Calculated properties

The (021) face of Li2RuO3 (lithium ruthenate) (C2/m) was studied in r2SCAN, where its electron work function equals 3.82 eV.

Within r2SCAN+rVV10, Ca7Tl3O2 (100) (Cmmm) is found to have an electron work function of 3.07 eV.

Hf2TaMn3 (0001) (P-3m1) (no spin) was studied in PBEsol, where its electron work function equals 3.73 eV.

Within r2SCAN, Hf3ZnSi3 (113) (C2/m) is found to have an electron work function of 4.33 eV.

Within r2SCAN, Cu2BeGeSe4 (102) (I-42m) is found to have an electron work function of 5.42 eV.

The (171) surface of Ti2CuSi4 (Cmcm) was studied in r2SCAN, where its electron work function equals 4.54 eV.

Within r2SCAN, the (101) face of ScO (scandium monoxide) (Pmmn) is found to have an electron work function of 3.22 eV.

La4Zn2O (116) (I4/mmm) was studied in r2SCAN, where its electron work function equals 2.45 eV.